{"formula": "surface step CH2NC(CH3)NC* + O* → CHNC(CH3)NC* + OH* on the (0001) face of ruthenium", "xc": "r²SCAN+rVV10//rev-vdW-DF2", "remark": "not checked against measurements", "Δ_rE for separately adsorbed species [eV]": 0.44}
{"formula": "decomposition of surface-bound SiH2Br2 to surface-bound SiH2Br and bromine adatom on Mo(110)", "xc": "r²SCAN+rVV10//rev-vdW-DF2", "remark": "not checked against measurements", "Δ_rE for separately adsorbed species [eV]": -1.19}
{"formula": "reaction Me-amd* → CH3NC(CH3)NCH2* + H* on Al-terminated θ-CuAl2(001)", "case": "Me-amd: N,N'-dimethylacetamidinate", "xc": "RPBE//rev-vdW-DF2", "remark": "not checked against measurements", "Δ_rE for separately adsorbed species [eV]": 0.39}
{"formula": "methylated amorphous SiO2 with 2.8 Si-CH3/nm² and 1.4 OH/nm² (model of SiOCH)", "case": "reaction O-H* + MoO2Cl2 → O-MoO2Cl* + HCl at a full inhibitor layer of butylphosphonic acid (bound by BuPO3H2 + OH* → PC4H10O3* + H2O; 0.7 per nm²), 1.45 nm² cell", "xc": "optB88-vdW//r²SCAN+rVV10", "remark": "not checked against measurements; one patch of a glass that a learned potential made; the separated products may be too high; the slab may have a lower form", "ΔE, separated reactants → separated products [eV]": 0.37}
{"formula": "Rh(111): cyclo[CH2CH2CHCHCH2CHCHCH]* → cyclo[CH2CHCHCHCH2CHCHCH]* + H*", "xc": "rev-vdW-DF2", "remark": "not checked against measurements", "Δ_rE for separately adsorbed species [eV]": -0.43}
{"formula": "hydroxylated monoclinic HfO2(-111) with 2.3 terminal and 2.3 bridging OH/nm²", "case": "reaction O-Hf(NEtMe)3* → O-Hf(NEtMe)(NMeCHMe)* + HNEtMe (hydrogen transfer between ligands; following O-H* + Hf(NEtMe)4 → O-Hf(NEtMe)3* + HNEtMe; the grafted Hf is bonded to two O of the surface), 1.31 nm² cell", "xc": "HSE06-D3(BJ)//r²SCAN+rVV10", "remark": "not checked against measurements", "reaction energy ΔE_r to the isolated products [eV]": 2.29, "reaction energy to infinitely separated products (best site among those sampled) [eV]": 2.17, "reaction energy ΔE before by-product desorption, products adsorbed [eV]": 1.06, "energy needed to release the adsorbed product into the gas phase [eV]": 1.23}
{"formula": "loss of hydrogen to the surface, cyclo[CH(CH2CH3)CH2CH2CH2CH2]* → cyclo[C(CH2CH3)CH2CH2CH2CH2]* + H*, on Ru/Si-terminated CsCl-type RuSi(110)", "xc": "r²SCAN+rVV10//rev-vdW-DF2", "remark": "not checked against measurements", "Δ_rE for separately adsorbed species [eV]": 0.80}
{"formula": "formation of NH2* and H* from NH3* on the Ir(111) slab with EtCp preadsorbed at a surface density of 1.9 nm⁻²", "case": "1.61 nm² cell", "xc": "rev-vdW-DF2", "remark": "not checked against measurements", "Δ_rE for separately adsorbed species [eV]": 0.38}